Simulation summary

Cs2La2TeSe3 (P3m1), +3% biaxial strain in the (11-20) plane by HSE -> strain perpendicular to the (11-20) plane -1.775 %
magnesium aluminum gallium oxide Mg4AlGaO7 (P63/mmc) by SevenNet-0 (machine-learned potential) -> V/N 11.3 Å³ per atom
wurtzite-stannite HgAg2GeS4 by MACE-MPA-0+D3(BJ) (machine-learned potential) -> lowest zone-center optical phonon frequency (negative if imaginary) 18.87 cm-1
PdCu4Ag2In2 (C2/m) by vdW-DF-C09 -> DOS near EF (about ±0.2 eV) 0.329 states/eV per atom